LAK gives Si1 Sn1 Sr1 Zn2 in I4mm (remark: doubtful: it includes the strain energy of another functional's geometry) a ΔEf of -0.23 eV per atom.